First-principles data

crystal, symmetry, theory, N(E_F) [per eV per atom]
Sn2AuAg5, #55, r2SCAN, 0.33